Calculated properties

Within r²SCAN+rVV10//rev-vdW-DF2, chd ligand loss on Ir(100) (IrO(chd)* → IrO* + chd*) (chd: 1,3-cyclohexadiene) (remark: this method puts whole depositions too far uphill) is found to have a reaction energy (each species adsorbed separately) of -1.21 eV.
Within optB88-vdW//rev-vdW-DF2, the dissociation of adsorbed CCHCHCCHC to adsorbed CCHCHC and CHC on the Rh(111) surface with CO preadsorbed at a coverage of 4.0 nm⁻² (1.01 nm² cell) (remark: not checked against measurements) is found to have a reaction energy (each species adsorbed separately) of 0.34 eV.
the reaction HfCp(NH)* → Hf(Cp)* + NH* on Hf/N-terminated HfN(100) was studied in RPBE//rev-vdW-DF2 (remark: this method puts whole depositions too far uphill), where its reaction energy (each species adsorbed separately) equals 1.51 eV.
the surface reaction Ru(CO)5_ads → Ru(CO)4_ads + CO_ads over Ru(0001) was studied in RPBE//rev-vdW-DF2 (remark: this method puts whole depositions too far uphill; a ligand is bound by another atom than usual), where its reaction energy (each species adsorbed separately) equals -0.45 eV.